DFT results

GaAl2PAs2 [I-4m2, #119] by HSE06@PBE → calculated bandgap 2.0 eV
CaY2Te2Se2 [P2/m] by PET-OMat-S+D3(BJ) (machine-learned potential) → ΔEf -1.7 eV/atom
GaAl4P3As2 [Imm2, #44], (100) slab, d_slab = 4.0 Å by revPBE → calculated Eg^dir 2.180 eV
WMo3Se8 [P-6m2, #187], Mo_Se^{×} center (site 1 of 4), relative to the pure elements, supercell of 36 atoms by DFT-PBE (remark: doubtful: it includes the strain energy of another functional's geometry) → defect formation energy 4.7 eV
beryllium oxide [P42/mnm, #136], (100) slab, d_slab = 11.5 Å by HSEsol → calculated Eg^dir 7.202 eV; vs measured: bulk BeO (P63mc): band gap 10.5 eV (300 K, average over anisotropy)
CdZnS2 [P-4m2, #115], Cd_Zn^{×} center, 32-atom simulation cell by DFT-r2SCAN → mean outward relaxation of the nearest neighbours around the defect 0.173 Å, max. displacement of host atoms 0.173 Å
Hg3Bi2S2Cl8 [C2/m, #12], Pb_Bi center, dopant: Pb, 25% by r2SCAN+D3(BJ) → unit cell dimension a 13.02 Å, lattice parameter b 7.420 Å, lattice constant c 9.294 Å, average nearest-neighbor distance at the 7-coordinate dopant site 2.833 Å, lattice volume change on a per-atom basis -0.266 %
defect chalcopyrite mercury thiogallate, Si_Ga center (site 1 of 2), doped with 25% silicon and biaxially strained by +1% in the (001) plane by DFT-PBEsol → calculated widest DOS gap near the Fermi level EF 1.644 eV, calculated highest occupied to lowest unoccupied eigenvalue gap 0.000 eV; vs measured: undoped HgGa2S4 (I-4): band gap 2.84 eV (single crystal, photoelectric measurements)
Ga2TeSe, two-dimensional (2D) nanosheet by DFT-r2SCAN (remark: doubtful) → electron affinity χ 3.6 eV
gold, (001) slab, d_slab = 14.6 Å by EAM (force field) → γ_surf 0.9 J/m²; vs measured: Au (Fm-3m): mean surface energy 1.41 J/m² (near melting point)
tungsten disilicide [Fmmm, #69] by DFT-PBEsol → unit cell dimension a 4.531 Å, lattice parameter b 4.532 Å, lattice constant c 7.819 Å, crystallographic density Dx 9.929 g/cm³, ⟨dNN⟩ 2.595 Å, mean interatomic distance between tungsten and its 10 nearest neighbouring atoms 2.610 Å; vs measured: WSi2 (tetragonal, I4/mmm): density 9.87 g/cm³ (theoretical density)
SiH [P-3m1, #164], Sb_Si center, 1 out of 18 by r2SCAN+D3(BJ) → unit cell dimension a 3.916 Å, lattice constant c 4.942 Å, mean distance between the dopant and the closest atom 1.714 Å, lattice volume change on a per-atom basis 2.962 %
Al5InN6 [P31m, #157], (10-10) slab, d_slab = 4.8 Å by DFT-r2SCAN → electron affinity χ 3.7 eV
ilmenite-type lithium niobate [R-3, #148], Pb_Li center, 1 out of 8 by DFT-PBEsol → total magnetization of the cell 1 μB, maximum site-projected spin moment 0.169 μB
Ga5P4As [R3m], (11-20) surface, 3.9 Å film by DFT-PBE → IP 5.5 eV
Fe2NiO3 [I4/mmm, #139] by PET-OMat-S (machine-learned potential) → lowest zone-center optical phonon frequency (negative if imaginary) 131.6 1/cm